First-principles data

formula, symmetry, case, method, remark, result
MoCr2Ge, Ama2, at 3 GPa, DFT-r2SCAN, -, longest Cr–neighbour distance in the first coordination sphere 2.908 Å; volumetric change -1.161 %
CrTi6Sb2, "Amm2, No. 38", at 3 GPa, DFT-PBEsol, -, longest Cr–neighbour distance in the first coordination sphere 2.421 Å; volumetric change -2.273 %
Au5Cr3, "Cmmm, No. 65", at 2 GPa, DFT-PBEsol, not the ground state, longest Cr–neighbour distance in the first coordination sphere 3.115 Å; volumetric change -1.412 %
CrTa11, "Cmmm, No. 65", +0.8% biaxial strain in the (100) plane, DFT-r2SCAN, -, longest Cr–neighbour distance in the first coordination sphere 2.781 Å; ε_zz (z normal to the (100) plane) -0.986 %